{"compound": "MgAuZn2", "space_group": "F-43m, cubic", "system": "(311) slab", "method": "r²SCAN", "surface energy [J/m2]": 0.81}
{"compound": "Mg2WBe3C4", "space_group": "P-3m1, trigonal", "method": "HSE", "calculated band gap [eV]": 1.40}
{"compound": "Cd4SiAs4", "space_group": "P-42_1c, tetragonal", "system": "temperature: 300", "method": "Boltzmann equation in r²SCAN+rVV10", "mean lattice thermal conductivity at 300 K by the Boltzmann equation in r2SCAN [W/(m K)]": 0.57, "lattice thermal conductivity in its worst direction at 300 K by the Boltzmann equation in r2SCAN [W/(m K)]": 0.51, "ratio of the best direction's lattice thermal conductivity to the worst's at 300 K by the Boltzmann equation in r2SCAN": 1.18, "mean width of the phonons, as a share of their frequency, in r2SCAN with dispersion forces at 300 K [%]": 7.8, "share of the lattice thermal conductivity that is tunnelling between modes in r2SCAN with dispersion forces at 300 K [%]": 47}
{"compound": "TlBiNiMnO6", "space_group": "Pc, monoclinic", "method": "r²SCAN+U", "density [g/cm³]": 9.16, "energy above competing phases [meV/atom]": 26}
{"compound": "rock salt lead selenide", "system": "(100) slab", "method": "r²SCAN+rVV10", "ionization energy [eV]": 4.59}
{"compound": "Ni(ClO4)Cl", "space_group": "C2/c, monoclinic", "method": "r²SCAN+U", "net moment [μB/atom]": 0.00}
{"compound": "NaCaSnBrCl4", "space_group": "Cm, monoclinic", "method": "r²SCAN+rVV10", "density [g/cm³]": 2.83, "energy above competing phases [meV/atom]": 91, "cohesive energy [eV/atom]": 3.58}
{"compound": "SiPF7", "space_group": "P1, triclinic", "system": "(010) slab", "method": "r²SCAN+rVV10", "surface energy [J/m2]": 0.11}
{"compound": "ordered Ga0.5Al0.5P", "space_group": "Pmc2_1, orthorhombic", "method": "G₀W₀@r²SCAN", "calculated excess of the least direct gap over the band gap by G0W0, before the exciton [eV]": 0.20}
{"compound": "CuPt2VO7", "space_group": "P-1, triclinic", "method": "r²SCAN+U", "density [g/cm³]": 8.73, "energy above competing phases [meV/atom]": 61}
{"compound": "ordered Hf0.5Ti0.5SnO3", "space_group": "R3, rhombohedral", "method": "an independent-particle absorption spectrum (r²SCAN, shifted to HSE06's gap)", "calculated height of the onset of absorption above the band gap [eV]": 0.50, "birefringence at 589 nm": 0.105, "refractive index at 589 nm": 2.12}
{"compound": "ordered Sn0.5Ge0.5Se0.5S0.5", "space_group": "Pmc2_1, orthorhombic", "method": "r²SCAN+rVV10", "shear modulus [GPa]": 22, "Young's modulus [GPa]": 53}
{"compound": "ordered CdSe0.75S0.25", "space_group": "I-42m, tetragonal", "method": "r²SCAN", "lattice thermal conductivity along a at 300 K by the Boltzmann equation in r2SCAN [W/(m K)]": 7.55, "lattice thermal conductivity along b at 300 K by the Boltzmann equation in r2SCAN [W/(m K)]": 7.55, "lattice thermal conductivity along c at 300 K by the Boltzmann equation in r2SCAN [W/(m K)]": 7.43, "free path beyond which half of the heat is carried at 300 K by the Boltzmann equation in r2SCAN [nm]": 250.6, "mean lattice thermal conductivity with one isotope of each element at 300 K by the Boltzmann equation in r2SCAN [W/(m K)]": 7.64, "share of the heat-carrying phonons' scattering that is by four-phonon collisions in r2SCAN at 300 K [%]": 38}
{"compound": "Ag6Cd3Sb4Se9S3", "space_group": "R3, rhombohedral", "method": "r²SCAN", "energy of formation [eV/atom]": -0.34}
{"compound": "zinc arsenide (Zn3As2)", "space_group": "Ia-3, cubic", "system": "temperature: 300", "method": "Boltzmann equation in PET-MAD, on a structure that the potential relaxed and DFT didn't", "mean width of the phonons, as a share of their frequency, at 300 K by the Boltzmann equation in a learned potential [%]": 29.94}
{"compound": "BaBi3Ge3As5O24", "space_group": "P3, trigonal", "method": "HSE", "net moment [μB/atom]": 0.00}
{"compound": "CaPd3Se4", "space_group": "Pm-3n, cubic", "method": "r²SCAN, quasi-harmonic to first order", "mean linear thermal expansion at 300 K by r2SCAN [10⁻⁶/K]": 9.2, "mean linear thermal expansion from 300 to 1000 K by r2SCAN [10⁻⁶/K]": 9.7, "mean Grüneisen parameter at 300 K by r2SCAN": 1.29, "thermal pressure coefficient at 300 K by r2SCAN [MPa/K]": 2.39}
{"compound": "LiNi12O13", "space_group": "C2/m, monoclinic", "method": "r²SCAN", "net moment [μB/atom]": 0.00}
{"compound": "KNiF5", "space_group": "P2_12_12_1, orthorhombic", "method": "r²SCAN", "energy of formation [eV/atom]": -2.19}
{"compound": "MnCrNbO6", "space_group": "P312", "system": "gap: HSE06, wavelength: 193, thickness: 500", "method": "r²SCAN with independent particles and HSE06's gap, at long wavelengths", "long-wave refractive index by independent particles": 2.64, "long-wave birefringence by independent particles": 0.015}
{"compound": "Pb7Bi4Te11Se2", "space_group": "P-1", "system": "temperature: 600, bands: hse06, doping: 19", "method": "Boltzmann transport at a constant relaxation time (r²SCAN's bands fitted to HSE06's, with spin-orbit coupling)", "Seebeck coefficient with 10¹⁹ holes per cm³ at 600 K from the bands alone [μV/K]": 392, "conductivity mass with 10¹⁹ holes per cm³ at 600 K [mₑ]": 0.79, "complexity factor with 10¹⁹ holes per cm³ at 600 K": 1.7, "peak power factor with holes at 600 K for 10 fs [μW/(cm K²)]": 18.1, "peak power factor with holes at 600 K for 10 fs along the best axis [μW/(cm K²)]": 24.3, "ratio of the best axis's peak power factor with holes at 600 K to the worst axis's at that doping": 1.6}
{"compound": "Tl2ZrSe3", "space_group": "P2_1/m, monoclinic", "method": "r²SCAN", "energy of formation [eV/atom]": -1.06}
{"compound": "Bi2MgO6", "space_group": "P321", "method": "r²SCAN", "bulk modulus [GPa]": 122}
{"compound": "Hf5AlSi2", "space_group": "I4/mcm, tetragonal", "method": "r²SCAN", "shear modulus [GPa]": 81, "Young's modulus [GPa]": 201}
{"compound": "Y6IrO12", "space_group": "R-3, rhombohedral", "method": "HSE", "calculated band gap [eV]": 2.20}
{"compound": "ZnGa2SiAs4", "space_group": "I-4", "system": "donors: 5, acceptors: 5, bias: 0.3", "method": "Kwant, on bands from HSE06 with spin-orbit coupling", "tunnelling current at a reverse bias of 0.3 V [log₁₀ of A/cm²]": 4.4, "tunnelling resistance at zero bias [log₁₀ of Ω cm²]": -4.1, "peak forward tunnelling current [log₁₀ of A/cm²]": 2.4}
{"compound": "NiPSe", "space_group": "Pbcn, orthorhombic", "method": "r²SCAN+rVV10", "net moment [μB/atom]": 0.00}
{"compound": "SbPS4", "space_group": "C2", "method": "r²SCAN+rVV10", "bulk modulus [GPa]": 26}
{"compound": "Tl2AgGa3Al4S12", "space_group": "P2_1, monoclinic", "method": "r²SCAN", "bulk modulus [GPa]": 30}
{"compound": "Ag2Au3", "space_group": "P4/m", "system": "(121) surface", "method": "r²SCAN", "work function [eV]": 4.85}
{"compound": "NaCuTe", "space_group": "P4/nmm, tetragonal", "method": "HSE", "calculated band gap [eV]": 1.64}
{"compound": "Ba3Sr2Ge2N6", "space_group": "C2/c, monoclinic", "method": "HSE", "calculated least direct gap [eV]": 2.53, "density [g/cm³]": 5.49, "energy above competing phases [meV/atom]": -14}